Formula & Method & Remark & Thermochemical reaction threshold ΔE(0 K) [eV] \\
\hline
the gas-phase dissociative ionization e⁻ + Mg(EtCp)(OH) → Mg(OH)⁺ + EtCp + 2 e⁻ & B2GP-PLYP-D3(BJ)//ωB97X-D3(BJ) & not checked against measurements & 10.91 \\
gas-phase dissociative electron attachment e⁻ + SbMe2(tBu) → SbMe(tBu) + CH3⁻ & CCSD(T)//ωB97X-D3(BJ) & not checked against measurements & 2.46 \\
gas-phase dissociative ionization e⁻ + Sc(iPr)Cl2 → Sc(iPr)Cl⁺ + Cl + 2 e⁻ & B2GP-PLYP-D3(BJ)//ωB97X-D3(BJ) & not checked against measurements & 11.20 \\
gas-phase dissociative ionization e⁻ + CrO2(NEtMe)2 → CrO2(NEtMe) + NEtMe⁺ (rearranged) + 2 e⁻ & PBE0-D3(BJ)//ωB97X-D3(BJ) & not checked against measurements; the double hybrid and the other functionals disagree & 7.50 \\
the gas-phase dissociative electron attachment e⁻ + WCl5(NEt2) → WCl5 + NEt2⁻ & r2SCAN-D4//ωB97X-D3(BJ) & not checked against measurements & 1.59 \\
the gas-phase dissociative ionization e⁻ + YCl2(NEt2) → YCl2⁺ + NEt2 + 2 e⁻ & PBE0-D3(BJ)//ωB97X-D3(BJ) & not checked against measurements & 10.25 \\
GeCl$_{2}$(NSi$_{2}$H$_{6}$) + Cl⁺ + 2e⁻ channel in the electron ionization of gas-phase GeCl$_{3}$(NSi$_{2}$H$_{6}$) & CCSD(T)//ωB97X-D3(BJ) & not checked against measurements & 16.85 \\
the gas-phase dissociative ionization e⁻ + CoEt(CO)4 → CoEt(CO)3 + CO⁺ + 2 e⁻ & ωB97M-V//ωB97X-D3(BJ) & not checked against measurements & 15.07 \\
gas-phase ion-pair formation e⁻ + SnCl(NMe2)2 → SnCl(NMe2)⁻ + NMe2⁺ (rearranged) + e⁻ & r2SCAN-D4//ωB97X-D3(BJ) & not checked against measurements & 5.83 \\
gas-phase DEA pathway of WCl$_{5}$(NiPr$_{2}$) with WCl$_{5}$⁻ as the ionic fragment and NiPr$_{2}$ as the neutral fragment & B2GP-PLYP-D3(BJ)//ωB97X-D3(BJ) & not checked against measurements & -0.90 \\
gas-phase dissociative electron attachment e⁻ + AlCl2(OPh) → AlCl2⁻ + OPh & CCSD(T)//ωB97X-D3(BJ) & not checked against measurements & 1.87 \\
gas-phase dissociative ionization e⁻ + S(NHMe)(NEtMe) → S(NEtMe) + NHMe⁺ (rearranged) + 2 e⁻ & B2GP-PLYP-D3(BJ)//ωB97X-D3(BJ) & not checked against measurements & 8.12 \\